Task: estimate the LDA on r2SCAN+rVV10 geometries result for a free-standing (001) film of 6 cation layers cut from tetragonal (P42/nmc) Hf0.5Zr0.5O2 (indexed on a 3.6 × 3.6 × 5.2 Å cell, Hf and Zr in alternate planes, with 1 × (3 O replaced by 2 N) on each face per 26 Å² cell) (remark: not checked against measurements; the film left that phase as it relaxed, and what it became depends on the search; the bare film is only metastable).
Answer: energy change from the bare film (per 3 O replaced by 2 N, taking up NH3 and giving off H2O, negative if favorable) 5.063 eV

Q: What does HSE06 on r2SCAN+rVV10 geometries give for a substrate-free ZrO<sub>2</sub> film with a thickness of 6 cation layers, cut parallel to the (011) plane of the polar Pca21 crystal (polarized along c, with F⁻ adsorbates on the positive surface and fluorine substituted for oxygen on the negative, each at a coverage of 1 per 38 Å²) (remark: not checked against measurements; the bare film is only metastable)?
A: The energy change from the bare film (per pair of charges put on the faces, taking up HF and giving off H2O, negative if favorable) is -3.906 eV and the change in ionisation energy from the bare film (from the bulk band edge, mean of both faces) is 1.10 eV.

Q: What does one-shot HSE06 on r2SCAN+rVV10 orbitals and geometries give for a free-standing (011) film of 8 cation layers cut from polar orthorhombic (Pca21) HfO2 (polar axis c, with 3 HF taken up on each face per 37 Å² cell) (remark: not checked against measurements; includes the effect of the field from its faces' net charge; the bare film is only metastable)?
A: The energy change from the bare film (per HF taken up, negative if favorable) is -1.869 eV.

Q: What does PBEsol on r2SCAN+rVV10 geometries give for a free-standing (0001) film of 6 cation layers cut from wurtzite (P63mc) AlN (2×2 cell, with 1 × (OH⁻ added on the positive face and H⁺ added on the negative face) per 33 Å² cell) (remark: not checked against measurements; unsure, as the film's gap is nearly or fully closed in r2SCAN+rVV10; includes the effect of the field from its faces' net charge; the bare film is only metastable; it may have no barrier to the lower form; only metastable)?
A: The energy change from the bare film (per pair of charges put on the faces, taking up H2O, negative if favorable) is -5.768 eV.